At the r2SCAN+rVV10 level, monoclinic Bi(NO3)3 (P2_1/c) shows a per-atom electron population of the occupied O(2p) states of 4.4 and an occupied O 2p band center relative to the valence band maximum of -3.04 eV.
According to r²SCAN, monoclinic Y3Ag2Ga4 (C2/m) (remark: metallic, and in good metals electrons carry most of the heat) has a ratio of bulk to shear moduli (K/G) of 1.62, a longitudinal sound velocity of 4.69 km s⁻¹, a speed of sound (transverse waves) of 2.73 km s⁻¹, a mean sound speed of 3.02 km s⁻¹, a Debye temperature of 327 K and a minimum lattice thermal conductivity κ_min of 0.75 W/m-K.
At the r²SCAN level, tetragonal Sc4O5 (I4/m) shows a Sc 3d contribution to N(E_F) in states per eV per Sc atom of 0.66 and an O 2p contribution to N(E_F) in states per eV per O atom of 0.047.
At the r²SCAN level, rhombohedral Gd2Fe17 (R-3m) shows a real part of the dielectric function at 633 nm of -0.57 and an imaginary part of the dielectric function at 633 nm of 21.
According to r²SCAN, cubic Sr3Ir4Sn4 (I-43m) has an interband imaginary permittivity ε″ at 0.5 eV of 65, an interband imaginary permittivity ε″ at 0.75 eV of 20, an interband imaginary permittivity ε″ at 1 eV of 9.9, an interband imaginary permittivity ε″ at 1.25 eV of 18, an interband imaginary permittivity ε″ at 1.5 eV of 18 and an interband imaginary permittivity ε″ at 2 eV of 13.
At the r2SCAN with spin–orbit coupling level, orthorhombic LiCoPtS4 (Imma) shows a valence-band spin-splitting energy of 0.00 meV, a valence-band spin-splitting coefficient α of 0.00 eV Å, a conduction-band spin splitting Δ_c of 0.00 meV and a coefficient α of the linear-in-k spin splitting in the conduction band of 0.00 eV Å.
According to r²SCAN, orthorhombic MgNiZn4 (Pmma) has a mean atomic volume of 14.3 Å³ per atom.
At the r²SCAN level, cubic Li2PtIn (F-43m) shows a Pt 5d contribution to N(E_F) in states per eV per Pt atom of 0.29, an In 5s contribution to N(E_F) in states per eV per In atom of 0.070 and an In 5p contribution to N(E_F) in states per eV per In atom of 0.75.